We ran PET-OMAD-S (machine-learned potential) on rhombohedral Mg$_2$InGa$_3$O$_8$ (space group #166) and found that its cell volume per atom is 11 Å3/atom.
When monoclinic YZnIn$_2$ (space group #12) is calculated with HSEsol+SOC, the cell volume per atom is 22 Å3/atom.
When monoclinic Ta$_2$AsP (space group #8) is calculated with rev-vdW-DF2, the cell volume per atom is 17 Å3/atom.
We ran BLYP on BaSrZnTeO6 (space group Cm) and found that its cell volume per atom is 14 Å3/atom.
When tetragonal WPt$_2$Cu (space group #123) is calculated with SevenNet-l3i5 (machine-learned potential) (remark: doubtful: it relaxed to a cell whose proportions differ from the given one's by over 8%), the cell volume per atom is 15 Å3/atom.
We ran DFT (LDA) on tetragonal Co$_2$NiAl (space group #123) and found that its cell volume per atom is 11 Å3/atom.
We ran DFT (r2SCAN) on rhombohedral Li$_4$CdN$_2$ (space group #166) and found that its cell volume per atom is 11 Å3/atom.
We ran MACE-MPA-0 (machine-learned potential) on tetragonal CrMnAl (space group #107) and found that its cell volume per atom is 12 Å3/atom.
We ran optB88-vdW on rhombohedral La$_4$Zn$_3$Ga (space group #166) and found that its cell volume per atom is 26 Å3/atom.
We ran r²SCAN+D3(BJ) on rhombohedral Mo$_2$SSe$_2$Te (space group #160) (+1.2% biaxial strain in the (0001) plane) and found that its cell volume per atom is 21 Å3/atom.
When rhombohedral Ba$_2$PtSi (space group #160) is calculated with AM05, the cell volume per atom is 36 Å3/atom.
We ran DFT-PBEsol on trigonal La$_2$Au$_2$SbP (space group #156) and found that its cell volume per atom is 24 Å3/atom.